DFT results

Task: estimate the SOGGA11 result for 3R-molybdenum diselenide ((0001) plane strained biaxially by -1.2%).
Answer: calculated smallest direct gap 1.598 eV
Experiment gives unstrained MoSe2 (2H, P63/mmc) a smallest direct gap of 1.69 eV (single crystal, 77 K, A exciton series limit, E perpendicular to c, exciton absorption series).

Task: estimate the DFT (PBEsol) result for TaNi2In (Fm-3m) (remark: without LO-TO splitting).
Answer: top optical phonon 198 cm-1

Task: estimate the r2SCAN meta-GGA result for CaSr5As4 (#164).
Answer: energy of formation -1.32 eV/atom

Q: What does DFT (PBEsol) give for Cs3AuI2 (#139) (fixed Rb3AuI2 cell) (remark: without LO-TO splitting)?
A: The top optical phonon is 96 cm-1.

Q: What does r2SCAN0 give for FrGaO2 (#122) (fixed FrInO2 cell) (remark: doubtful)?
A: The calculated band gap is 4.46 eV.

Task: estimate the PET-OMat-S (machine-learned potential) result for Heusler ScCo2Sn ((001) plane strained biaxially by +1.5%).
Answer: lowest optical phonon at the zone centre (negative if imaginary) 175.8 cm⁻¹

Task: estimate the DFT (PBEsol) result for MoWC2 (#2).
Answer: energy of formation 0.26 eV/atom

Task: estimate the HSEsol+SOC result for Mg2BeSe3 (#9).
Answer: volume 22.4 Å³/atom